DFT results

Compound	Symmetry	Method	Result
monoclinic Cl3Mg3P	Pm, No. 6	GGA-PBEsol	shear modulus (VRH average) 7.41 GPa; VRH Young's modulus 19.46 GPa; VRH Poisson's ratio 0.313; polycrystalline longitudinal sound velocity 3.852 km/s; shear sound speed (polycrystalline) 2.009 km/s
Ba2RhVO6	Fm-3m	PET-MAD-S 1.6 (machine-learned potential)	shear modulus (VRH average) 98.10 GPa; VRH Young's modulus 247.8 GPa; second-order elastic constant C11 291.6 GPa; second-order elastic constant C12 115.9 GPa; second-order elastic constant C44 105.6 GPa; VRH Poisson's ratio 0.263
hexagonal GeInN2Nb4	P-6m2, No. 187	PET-OMat-S (machine-learned potential)	shear modulus (VRH average) 71.90 GPa; VRH Young's modulus 187.7 GPa; second-order elastic constant C11 222.6 GPa; second-order elastic constant C12 91.87 GPa; second-order elastic constant C13 148.1 GPa; second-order elastic constant C33 255.6 GPa
tetragonal lithium orthoniobate	I-42m, No. 121	GGA-PBEsol	shear modulus (VRH average) 31.49 GPa; VRH Young's modulus 80.92 GPa; second-order elastic constant C11 85.35 GPa; second-order elastic constant C12 51.55 GPa; second-order elastic constant C13 51.59 GPa